First-principles data

PBEsol ΔSCF on r²SCAN+rVV10 geometries predicts that an O atom (bonded to H and C; donating an H bond to O) of intact adsorbed EtCOOH on dehydrated amorphous SiO$_{2}$ surface exposing strained silicon atoms and bearing 1.4 free OH groups per square nanometer (adsorbed at an areal density of 0.69/nm²) (remark: not checked against measurements; one small patch, and a learned potential made the glass; the surface is metastable, as it has a lower form; at best metastable, as a reacted form is lower) has a core-level O 1s binding-energy shift (relative to O bonded to H and C in gaseous EtCOOH) of -0.21 eV.

r²SCAN ΔSCF on r²SCAN+rVV10 geometries predicts that an O atom (bonded to 3 Mo of the surface) of the adsorbed product of the step OMe* → O* + CH3* (earlier: OMe is adsorbed alone) on adsorbate-free Mo(110) (adsorbed at an areal density of 0.89/nm²) (remark: not checked against measurements; the product may have lower forms) has a core-level O 1s binding-energy shift (relative to O bonded to H and C in gaseous MeOH, after adding the adsorbate-free surface's work function) of -4.20 eV, an initial-state part of the O 1s shift (relative to O bonded to H and C in gaseous MeOH, after adding the adsorbate-free surface's work function) of 1.19 eV and a final-state (screening) part of the O 1s shift (relative to O bonded to H and C in gaseous MeOH, after adding the adsorbate-free surface's work function) of -5.39 eV.

r²SCAN ΔSCF gives a Nb substitutional on Al in alpha-aluminium oxide (R-3c) (charge +2, atom: O with 1 Nb at 1.89 Å and 3 Al at 1.90 to 2.08 Å, 1.9 Å from the defect) (remark: such values missed their lab check) an O 1s BE shift vs. pristine crystal of 1.48 eV, an O 1s initial-state CLS vs. defect-free bulk of 2.15 eV and a ΔE$_{B}$(O 1s) due to final-state effects (vs. the pristine host) of -0.67 eV.

PBEsol ΔSCF on HSE06 geometries gives an O atom (bonded to 4 Al at 1.85 to 1.91 Å; 4.5 Å from the defect's centre; 3.5 Å into the amorphous Al2O3 from the interface) at an O vacancy (charge +2; 5.2 Å into the amorphous Al2O3 from the interface) in a stack of amorphous ZrO$_{2}$ film on amorphous Al$_{2}$O$_{3}$ (remark: atoms' shifts narrowly missed their lab check; one small model of the interface; includes a wider rearrangement of the stack; includes this model's interface dipole) an E$_{B}$ − ⟨E$_{B}$⟩ for O 1s (average taken inside the amorphous ZrO$_{2}$ without the defect) of 2.67 eV, an initial-state term of the O 1s XPS chemical shift, measured from the mean peak position within the amorphous ZrO$_{2}$ layer of the model without the defect of 1.45 eV and a final-state term in ΔE$_{B}$(O 1s), taking the interior mean of the defect-free amorphous ZrO$_{2}$ as zero of 1.22 eV.

r²SCAN ΔSCF on r²SCAN+rVV10 geometries predicts that an O atom (bonded to H and S, and to Ti of the surface) of intact adsorbed MeSO3H on bare TiN(100) (coverage 0.86 per nm²) (remark: not checked against measurements; at best metastable, as a reacted form is lower) has a core-level O 1s binding-energy shift (relative to O bonded to H and S in gaseous MeSO3H, after adding the adsorbate-free surface's work function) of -2.51 eV, an initial-state part of the O 1s shift (relative to O bonded to H and S in gaseous MeSO3H, after adding the adsorbate-free surface's work function) of 0.93 eV and a final-state (screening) part of the O 1s shift (relative to O bonded to H and S in gaseous MeSO3H, after adding the adsorbate-free surface's work function) of -3.44 eV.

HSE06 ΔSCF on r²SCAN geometries gives an O atom (of a hydroxyl; neighbours In at 2.10 Å (which has 6 O), Zn at 2.15 Å (5 O), In at 2.38 Å (5 O); H at 1.003 Å; 1.0 Å from the defect) at an O vacancy holding two H (charge +2; as one H on metal and a hydroxyl; the missing O was bonded to 2 In and 2 Zn; nearest metals In at 2.2 Å, In at 2.6 Å, Zn at 2.7 Å, Zn at 3.0 Å and In at 3.8 Å) in amorphous In-Ga-Zn oxide (In:Ga:Zn = 2:1:2) (remark: a learned potential made the glass; the structure isn't a minimum in HSE06; without the cell's charged background, about 0.2 eV higher per unit of positive charge) an O 1s core-level binding energy shift relative to the O average in the defect-free film of 1.05 eV.

r²SCAN ΔSCF gives an As substitutional on O in bixbyite indium sesquioxide (Ia-3) (charge +1, atom: O with 1 As at 1.88 Å and 2 In at 2.20 to 2.21 Å, 1.9 Å from the defect) (remark: such values missed their lab check) an O 1s BE shift vs. pristine crystal of 1.15 eV, an O 1s initial-state CLS vs. defect-free bulk of 1.31 eV and a ΔE$_{B}$(O 1s) due to final-state effects (vs. the pristine host) of -0.16 eV.

r²SCAN ΔSCF predicts that a N substitutional on O complexed with a Mg substitutional on Hf in monoclinic HZO (Pc) (polar orthorhombic phase, Hf and Zr in alternate (001) planes, charge -1, on the O site with 2 Hf at 2.04 to 2.14 Å and 1 Zr at 2.17 Å, atom: O with 1 N at 1.52 Å, 1 Mg at 1.97 Å and 1 Zr at 2.12 Å, 1.5 Å from the defect) (remark: such values missed their lab check) has an O 1s core-level shift relative to the same site in the perfect crystal of 1.12 eV, an O 1s core-level binding energy shift relative to the average over O sites in the perfect crystal of 0.90 eV, an initial-state O 1s binding-energy shift with respect to the corresponding site in the pristine crystal of 1.11 eV and a final-state contribution to the O 1s core-level shift relative to the same site in the perfect crystal of 0.01 eV.

r²SCAN ΔSCF gives an added O atom (bonded to 1 Si at 1.71 Å and 1 Ti at 1.78 Å with an angle of 110°; 2.0 Å into the amorphous SiO2 from the electrode's outer plane) at interstitial O (2.0 Å into the amorphous SiO2 from the electrode's outer plane) in a stack of TiN(001)–amorphous SiO$_{2}$–TiN(001) junction with O added at an areal density of 1.7 nm⁻² (remark: atoms' shifts narrowly missed their lab check; one small model of the interface; the shift's zero is unsure by a few tenths of an eV) an O 1s core-level shift relative to the mean binding energy 3 to 5.5 Å from the metal in defect-free amorphous SiO$_{2}$ of -2.84 eV.

PBEsol ΔSCF on HSE06 geometries predicts that an O atom (bonded to 3 Al at 1.79 to 1.95 Å; 4.5 Å into the amorphous Al2O3 from the SiO2/Al2O3 interface nearest the channel's lower face) in a stack of Al2O3/SiO2 on Si(001) (remark: atoms' shifts narrowly missed their lab check; one small model of the interface; a final state kept from drawing electrons into an empty level; includes this model's interface dipole) has an O 1s binding energy minus its mean inside the amorphous SiO$_{2}$ on the top side of the channel of -0.40 eV, an initial-state component of the O 1s binding-energy shift, referenced to the average peak position inside the a-SiO$_{2}$ on the channel's top surface of 0.06 eV and a final-state term of ΔBE(O 1s) vs. avg. BE inside a-SiO$_{2}$ on the channel's top side of -0.46 eV.

r²SCAN ΔSCF on HSE06 geometries predicts that an O atom (bonded to 3 Zr at 2.04 to 2.13 Å; 5.3 Å into the amorphous ZrO2 from the interface) in a stack of amorphous ZrO2 on amorphous SiO2 (remark: atoms' shifts narrowly missed their lab check; one small model of the interface) has an O 1s CLS vs. mean BE inside a-ZrO$_{2}$ of 0.27 eV.

r²SCAN ΔSCF predicts that an O atom (neighbours Ga at 1.84 Å (which has 4 O), Ga at 1.90 Å (5 O), Ga at 1.98 Å (6 O)) in amorphous In-Ga oxide (In:Ga = 1:5) (defect-free, quenched sample 1) (remark: not checked against measurements; a learned potential made the glass) has an O 1s core-level binding energy shift relative to the O average in the defect-free film of -0.22 eV.

r²SCAN ΔSCF predicts that H in an interstitial position complexed with a Li substitutional on Zn in monoclinic IGZO (P2/m) (Ga and Zn ordered in rows, charge 0, atom: O with 2 Ga at 1.87 Å, 1 Li at 1.90 Å and 1 Zn at 2.29 Å, 1.9 Å from the defect) (remark: such values missed their lab check) has an O 1s core-level shift relative to the same site in the perfect crystal of -0.45 eV, an O 1s core-level binding energy shift relative to the average over O sites in the perfect crystal of -0.19 eV, an initial-state O 1s binding-energy shift with respect to the corresponding site in the pristine crystal of -0.57 eV and a final-state contribution to the O 1s core-level shift relative to the same site in the perfect crystal of 0.12 eV.

r²SCAN ΔSCF on HSE06 geometries predicts that an O atom (bonded to 1 H at 0.97 Å, 1 Al at 1.94 Å, 1 Cu at 2.09 Å and 1 Ga at 2.10 Å; bonded to the added H and Cu; 0.7 Å into the amorphous InGaZnO4 from the interface) at Cu on Ga's site with added H (charge 0; spin moment 1 μB; 1.6 Å into the amorphous InGaZnO4 from the interface) in a stack of amorphous Al$_{2}$O$_{3}$ film on amorphous InGaZnO$_{4}$ (remark: atoms' shifts narrowly missed their lab check; one small model of the interface; the mean of any spin-split line) has an E$_{B}$ − ⟨E$_{B}$⟩ for O 1s (average taken inside the amorphous InGaZnO$_{4}$ without the defect) of 1.36 eV.

r²SCAN ΔSCF on r²SCAN+rVV10 geometries predicts that an O atom (bonded to C, and to Rh of the surface) of intact adsorbed EtCOOH on adsorbate-free Rh(111) (adsorbed at an areal density of 1.01/nm²) (remark: not checked against measurements) has a core-level O 1s binding-energy shift (relative to O bonded to C in gaseous EtCOOH, after adding the adsorbate-free surface's work function) of -0.74 eV, an initial-state part of the O 1s shift (relative to O bonded to C in gaseous EtCOOH, after adding the adsorbate-free surface's work function) of 2.22 eV and a final-state (screening) part of the O 1s shift (relative to O bonded to C in gaseous EtCOOH, after adding the adsorbate-free surface's work function) of -2.96 eV.

r²SCAN ΔSCF gives Ag on Hf's site in monoclinic HfO2 (P21/c) (charge -3, atom: O with 2 Hf at 1.94 to 2.02 Å and 1 Ag at 2.25 Å, 2.3 Å from the defect) (remark: such values missed their lab check) an O 1s core-level shift relative to the same site in the perfect crystal of -1.35 eV, an O 1s core-level binding energy shift relative to the average over O sites in the perfect crystal of -1.60 eV, an initial-state O 1s binding-energy shift with respect to the corresponding site in the pristine crystal of -1.20 eV and a final-state contribution to the O 1s core-level shift relative to the same site in the perfect crystal of -0.15 eV.

HSE06 ΔSCF predicts that an O atom (bonded to 2 Si at 1.62 to 1.64 Å with an angle of 136°; 2.9 Å from the defect's centre; 6.3 Å into the amorphous SiO2 from the interface) at an O vacancy with added NH (charge 0; 6.3 Å into the amorphous SiO2 from the interface) in a stack of amorphous InGaZnO$_{4}$ with an amorphous SiO$_{2}$ overlayer (model #2) (remark: atoms' shifts narrowly missed their lab check; one small model of the interface; includes this model's interface dipole) has an E$_{B}$ − ⟨E$_{B}$⟩ for O 1s (average taken inside the amorphous InGaZnO$_{4}$ without the defect) of 1.79 eV.

PBEsol ΔSCF on HSE06 geometries gives an O atom (bonded to 1 H at 0.97 Å and 2 Al at 1.86 Å; bonded to the added H; 3.1 Å into the amorphous Al2O3 from the interface) at interstitial H (charge +1; 4.0 Å into the amorphous Al2O3 from the interface) in a stack of amorphous Al$_{2}$O$_{3}$ film on amorphous SiO$_{2}$ (remark: atoms' shifts narrowly missed their lab check; one small model of the interface) an E$_{B}$ − ⟨E$_{B}$⟩ for O 1s (average taken inside the amorphous Al$_{2}$O$_{3}$ without the defect) of 2.79 eV, an initial-state term of the O 1s XPS chemical shift, measured from the mean peak position within the amorphous Al$_{2}$O$_{3}$ layer of the model without the defect of 2.37 eV and a final-state term in ΔE$_{B}$(O 1s), taking the interior mean of the defect-free amorphous Al$_{2}$O$_{3}$ as zero of 0.42 eV.

LAK ΔSCF on r²SCAN geometries predicts that an O atom (neighbours Zn at 1.90 Å (which has 3 O), Zn at 1.98 Å (4 O), Zn at 1.98 Å (4 O), Zn at 2.07 Å (4 O); 2.48 Å from the defect) at an O vacancy holding one H (charge +1; as H on metal; the missing O was bonded to 1 In, 1 Ga and 2 Zn; nearest metals Ga at 1.7 Å, Zn at 2.1 Å, Zn at 2.3 Å, In at 2.8 Å and Ga at 3.5 Å) in amorphous In-Ga-Zn oxide (In:Ga:Zn = 1:3:2) (remark: not checked against measurements; a learned potential made the glass; without the cell's charged background, about 0.2 eV higher per unit of positive charge) has an O 1s core-level binding energy shift relative to the O average in the defect-free film of -0.25 eV.

HSE06 ΔSCF predicts that an O atom (bonded to 1 Si at 1.66 Å and 1 Hf at 1.98 Å with an angle of 104°; 2.1 Å from the defect's centre; 0.7 Å into the amorphous SiO2 from the interface) at interstitial H (charge -1; 2.3 Å into the amorphous SiO2 from the interface) in a stack of (001)-oriented monoclinic HfO$_{2}$ on amorphous SiO$_{2}$ (remark: atoms' shifts narrowly missed their lab check; one small model of the interface; includes a wider rearrangement of the stack; atoms move off their sites; includes this model's interface dipole) has an O 1s BE shift vs. the mean BE inside defect-free m-HfO$_{2}$ of -1.49 eV.

r²SCAN ΔSCF gives an O atom (neighbours Zn at 1.97 Å (which has 3 O), In at 2.24 Å (5 O), In at 2.28 Å (6 O), In at 2.31 Å (5 O); 2.75 Å from the defect) at an O vacancy holding one H (charge +1; as H on metal; the missing O was bonded to 2 In and 1 Zn; nearest metals Zn at 1.9 Å, In at 1.9 Å, In at 2.1 Å, Zn at 3.4 Å and Zn at 3.5 Å) in indium zinc oxide (amorphous, 1 In per 1 Zn) (remark: not checked against measurements; a learned potential made the glass; without the cell's charged background, about 0.2 eV higher per unit of positive charge) an O 1s core-level binding energy shift relative to the O average in the defect-free film of 0.18 eV.

HSE06 ΔSCF on r²SCAN geometries predicts that the O atom (of those within 4 Å) whose 1s level changes most at an O vacancy holding one H (charge +1) in a-InGaZnO (In:Ga:Zn = 1:1:4) (remark: not checked against measurements; a learned potential made the glass; without the cell's charged background, about 0.2 eV higher per unit of positive charge; some sites include a lasting rearrangement of the glass) has an average O 1s chemical shift from the mean oxygen binding energy in the defect-free film (12 sites) of 0.23 eV, an O 1s binding energy minus its mean over O atoms in the defect-free film, lowest of 12 sites of -0.86 eV, a highest O 1s core-level shift among 12 sites, relative to the mean O 1s binding energy of the defect-free film of 0.81 eV, an O 1s XPS binding energy shift from the oxygen average of the defect-free film, mean of the 3 sites coordinated to 1 Ga and 3 Zn of 0.22 eV, an O 1s XPS binding energy shift from the oxygen average of the defect-free film, mean of the 3 sites coordinated to 2 In and 2 Zn of 0.48 eV and an O 1s ⟨ΔE$_{b}$⟩ over the 3 sites with bonds to 4 Zn (zero at the mean O binding energy of the film without defects) of 0.21 eV.

PBEsol ΔSCF on r²SCAN+rVV10 geometries gives an O atom (bonded to H and C, and to Si of the surface) of intact adsorbed MeOH on bare Si(100), with buckled dimers (p(2×2)) (coverage 0.85 per nm²) (remark: not checked against measurements) an O 1s XPS chemical shift referenced to gaseous methanol (O bonded to H and C) of 0.74 eV.

r²SCAN ΔSCF gives an O atom (neighbours Zn at 1.91 Å (which has 4 O), Zn at 1.98 Å (5 O), In at 2.07 Å (6 O), Zn at 2.12 Å (5 O)) in indium zinc oxide (amorphous, 1 In per 2 Zn) (quenched structure 2, no defects) (remark: not checked against measurements; a learned potential made the glass) an O 1s core-level binding energy shift relative to the O average in the defect-free film of -0.20 eV.

PBEsol ΔSCF on r²SCAN geometries gives an O vacancy complexed with a Ge substitutional on Zr in monoclinic zirconium oxide (P2$_{1}$/c) (charge +2, on the O site with 3 Zr at 2.05 to 2.16 Å, atom: O with 1 Ge at 1.85 Å and 3 Zr at 2.19 to 2.71 Å, 1.8 Å from the defect) (remark: such values missed their lab check) an O 1s core-level shift relative to the same site in the perfect crystal of 0.91 eV and an O 1s core-level binding energy shift relative to the average over O sites in the perfect crystal of 1.14 eV.

r²SCAN ΔSCF gives an O atom (neighbours Ga at 1.90 Å (which has 5 O), In at 2.04 Å (6 O), In at 2.07 Å (5 O); 3.62 Å from the defect) at an O vacancy (charge 0; the missing O was bonded to 1 In and 2 Ga; nearest metals Ga at 1.4 Å, Ga at 2.0 Å, In at 2.1 Å, Ga at 3.4 Å and Ga at 3.4 Å) in indium gallium oxide (amorphous, 1 In per 2 Ga) (remark: not checked against measurements; a learned potential made the glass) an O 1s core-level binding energy shift relative to the O average in the defect-free film of -0.48 eV.

r²SCAN ΔSCF predicts that an O atom (neighbours Zn at 1.89 Å (which has 4 O), Zn at 1.96 Å (5 O), In at 1.98 Å (5 O); 2.5 Å from the defect) at an O vacancy holding one H (charge -1; as H on metal; the missing O was bonded to 4 In; nearest metals Ga at 1.7 Å, In at 1.7 Å, In at 1.8 Å, In at 3.2 Å and Zn at 3.6 Å) in a-InGaZnO (In:Ga:Zn = 4:1:1) (remark: not checked against measurements; a learned potential made the glass; it may ionize in a larger cell; metals trap two of the electrons, and in HSE06 such forms are almost never as stable as charge +1; without the cell's charged background, about 0.2 eV higher per unit of positive charge) has an O 1s core-level binding energy shift relative to the O average in the defect-free film of -0.70 eV.

r²SCAN ΔSCF on HSE06 geometries predicts that an O atom (bonded to 1 P at 1.61 Å and 1 Si at 1.62 Å with an angle of 143°; bonded to the added P; 4.2 Å into the amorphous SiO2 from the interface) at a Si dangling bond (backed by three O) with P in place of the Si (charge 0; 3.1 Å into the amorphous SiO2 from the interface) in a stack of SiO$_{2}$-covered Si(001) (remark: atoms' shifts narrowly missed their lab check; one small model of the interface) has an O 1s core-level shift relative to the same atom in the defect-free structure of 0.08 eV.

PBEsol ΔSCF on HSE06 geometries gives an O atom (bonded to 2 Si at 1.64 to 1.65 Å with an angle of 133°; 2.6 Å into the amorphous SiO2 from the Si/SiO2 interface at the channel's upper face) in a stack of HfO2/SiO2 on Si(001) (model 2) (remark: atoms' shifts narrowly missed their lab check; one small model of the interface) an O 1s binding energy minus its mean inside the amorphous SiO$_{2}$ on the top side of the channel of -0.21 eV, an initial-state component of the O 1s binding-energy shift, referenced to the average peak position inside the a-SiO$_{2}$ on the channel's top surface of -0.13 eV and a final-state term of ΔBE(O 1s) vs. avg. BE inside a-SiO$_{2}$ on the channel's top side of -0.08 eV.

HSE06 ΔSCF on r²SCAN geometries gives an O atom (neighbours Zn at 1.96 Å (which has 4 O), Zn at 1.98 Å (4 O), In at 2.16 Å (5 O), In at 2.28 Å (6 O)) in a-InGaZnO (In:Ga:Zn = 5:1:3) (quenched structure 3, no defects) (remark: not checked against measurements; a learned potential made the glass) an O 1s core-level binding energy shift relative to the O average in the defect-free film of 0.27 eV.

HSE06 ΔSCF predicts that an O atom (bonded to 4 Al at 1.78 to 2.11 Å; 5.4 Å into the amorphous Al2O3 from the interface) in a stack of amorphous Al2O3 on bixbyite In2O3(001) (remark: atoms' shifts narrowly missed their lab check; one small model of the interface; includes this model's interface dipole) has a core-level O 1s binding-energy shift (relative to the mean line inside the bixbyite In2O3) of 0.87 eV.

RPBE ΔSCF on r²SCAN+rVV10 geometries predicts that an O atom (bonded to C, and to Cu of the surface) of intact adsorbed HCOOH on adsorbate-free Cu(111) (adsorbed at an areal density of 1.14/nm²) (remark: not checked against measurements) has an O 1s binding energy shift relative to O bonded to C in gas-phase HCOOH (work function of the adsorbate-free surface added) of -2.04 eV.